Simulation summary

Calculations on thallium silver chromium chloride (TlAg2CrCl8) (P2/m, no. 10) with r²SCAN+U+rVV10 yield a quadrupole coupling size (Cr) of 10.3 MHz and a highest NQR line (Cr) of 5.18 MHz.